First-principles data

1. clean Ni(111), ordered monolayer of the sulfonic acid C12H26O3S (R-SO3H → RSO3* + ½ H2, R = dodecyl), 4.81 molecules/nm², 1 per cell: optB88-vdW on rev-vdW-DF2 geometries (remark: not checked against measurements; uncertain by about 0.2 μB) change in the ferromagnetic slab's spin moment on coating 0.2 μB per molecule